formula	space group	theory	remark	net moment [μB/atom]
BaB2C4	P-6, hexagonal	r²SCAN	-	0.00
AlTi6C4	Cmcm, orthorhombic	r²SCAN	-	0.00
Cu5InO4	P-3m1	r²SCAN	the magnetic order is undecided	0.17
Ni6NdCa	R3m, rhombohedral	r²SCAN	4f moments left out; the magnetic order is undecided	0.18
MnNbSb	F-43m, cubic	r²SCAN	-	0.33
ZrV2S5	P-1	r2SCAN+rVV10	-	0.00
NbNiAg3O5	P-1, triclinic	r2SCAN+U	the magnetic order is undecided	0.20
Al5Zn2P9	I-4m2, tetragonal	r²SCAN	-	0.00
ZnGeC	P1	r²SCAN	-	0.00
Al3CO2	Imm2, orthorhombic	r2SCAN+rVV10	-	0.00
VHf2N4	P6_3/mmc, hexagonal	r2SCAN+rVV10	the magnetic order is undecided	0.13
Fe5Nb4Ge3	C2/m, monoclinic	r²SCAN	-	0.00